First-principles data

clean Cu(111), ordered monolayer of the alcohol C18H38O (R-OH → RO* + ½ H2, R = octadecyl), 4.55 molecules per nm², 1 per cell by rev-vdW-DF2 (remark: this kind of calculation missed its lab check; such changes were mostly too negative) → change in work function on coating -1.64 eV
bare α-Al2O3(0001), ordered monolayer of the amine C10H6F17N (R-NH2 → RNH2*, R = 1H,1H,2H,2H-perfluorodecyl), 3.41 molecules per nm², 2 per cell by BEEF-vdW on rev-vdW-DF2 geometries (remark: this kind of calculation missed its lab check; such changes were mostly too negative) → change in work function on coating (the step in the vacuum level, with no band bending) -1.08 eV